When NiSi₂Tb (Cmcm, #63) is calculated with r2SCAN meta-GGA, the occupation n_5d per Tb atom is 2.4, the occupied Tb 5d band center relative to the Fermi level is -2.96 eV, the occupation n_3d per Ni atom is 8.9, the occupied Ni 3d band center relative to the Fermi level is -2.68 eV, the occupation n_3p per Si atom is 2.9 and the occupied Si 3p band center relative to the Fermi level is -3.78 eV. When CrGa2Al8 (C2/m) is calculated with r2SCAN meta-GGA, the occupation n_3d per Cr atom is 5.3, the occupied Cr 3d band center relative to the Fermi level is -2.09 eV, the occupation n_4s per Ga atom is 1.1, the occupied Ga 4s band center relative to the Fermi level is -5.75 eV, the occupation n_4p per Ga atom is 2.1 and the occupied Ga 4p band center relative to the Fermi level is -4.48 eV. We ran r²SCAN+rVV10 on AlBrCl₄Sn (C2/m, #12) and found that its occupation n_3p per Al atom is 1.4, its occupation n_5s per Sn atom is 1.9, its occupied Sn 5s band center relative to the valence band maximum is -4.47 eV, its occupation n_5p per Sn atom is 1.4, its occupation n_4p per Br atom is 5.3 and its occupied Br 4p band center relative to the valence band maximum is -1.72 eV. We ran r2SCAN meta-GGA on Ag₂C₂CdO₆ (R-3, #148) and found that its occupation n_2p per O atom is 4.9 and its occupied O 2p band center relative to the valence band maximum is -4.07 eV.